DD-PBE0 on HSE06 geometries run on monoclinic ZrO2 [P21/c], S on O's site, charge -1, spin 1/2, on the O site with 3 Zr at a mean 2.09 Å, about C1 symmetry, nucleus: Zr with 7 O at 2.06 to 2.30 Å, 5.63 Å from the atom with the most spin (remark: not checked against measurements) finished: ⁹¹Zr nuclear quadrupole coupling constant (NQCC) = -25.1 MHz